DFT results

compound & space group & theory & result \\
\hline
CsCr2F6 & P212121 & r2SCAN+rVV10 & largest altermagnetic splitting 0.01 eV; mean altermagnetic splitting 0.002 eV; lead of the best altermagnetic order over the best other 0.0 meV per magnetic atom \\
C4 Mg1 Sr1 & R32, #155 & r2SCAN & formation energy 0.1 eV/atom \\
Ca1 H12 O7 & P1, #1 & the learned potential PET-MAD, at its own relaxed structure and not DFT's & volume in a learned potential, at its own relaxed structure 8.65 Å³ per atom; formation energy in a learned potential, at its own relaxed structures -1.264 eV per atom; energy above rivals in a learned potential, at its own relaxed structures 26 meV per atom \\
Cl2 Mg1 S2 Ti1 & P-3m1, #164 & HSE06 & calculated least direct gap 1.32 eV \\
Ge1 Hf1 Ni1 & Pnma, #62 & r2SCAN & shear modulus 94.5 GPa; Young's modulus 240 GPa \\
Ba1 K1 P2 Pt2 & P21, #4 & PBE & volume 23 Å³/atom \\
Cs2 S2 Sn1 & C2/m, #12 & HSE06 & calculated least direct gap 2.52 eV \\
C1 Re2 W1 & P-6m2, #187 & r2SCAN & volume 13 Å³/atom \\
wurtz-kesterite Ag2CdSnS4 & - & r2SCAN+rVV10 & volume 24 Å³/atom \\
F3 Fe1 Na4 O2 & P3m1, #156 & r2SCAN+U & volume 11 Å³/atom \\
V3BC & C2/m & r2SCAN & density 5.80 g/cm³; cohesive energy 6.23 eV/atom; states at Fermi level 0.37 per eV per atom \\
Ba1 Cu1 S3 Y1 & Cmcm, #63 & HSE06 & calculated least direct gap 2.36 eV \\